monteponite (CdO); PET-OMAD-S (machine-learned potential); shear modulus (VRH average): 48.96 GPa; Young's modulus (Voigt–Reuss–Hill average): 131.4 GPa; elastic stiffness c11: 205.5 GPa; elastic stiffness c12: 104.8 GPa; elastic stiffness c44: 48.08 GPa; polycrystalline Poisson's ratio ν (Hill average): 0.342